DFT results

PET-MAD run on RhZrAs(2 1 0) surface in Pnma, #62 finished: N2 dissociation TS energy from a machine-learning potential on structures it optimized = 2.09 eV, E_ads(N2, molecular) (MLIP energies and geometries) = -0.58 eV, MLIP energy of adjacent coadsorbed N2 fragments (MLIP-relaxed structures) = 0.13 eV
PET-MAD run on HfRuP in P-62m, (11-21) surface finished: N2 dissociation TS energy from a machine-learning potential on structures it optimized = -0.32 eV, E_ads(N2, molecular) (MLIP energies and geometries) = -0.80 eV, MLIP energy of adjacent coadsorbed N2 fragments (MLIP-relaxed structures) = -2.18 eV
PET-MAD run on Ir2YEr(1 1 0) surface in Fm-3m, #225 finished: N2 dissociation TS energy from a machine-learning potential on structures it optimized = 1.40 eV, E_ads(N2, molecular) (MLIP energies and geometries) = -0.49 eV, MLIP energy of adjacent coadsorbed N2 fragments (MLIP-relaxed structures) = 0.83 eV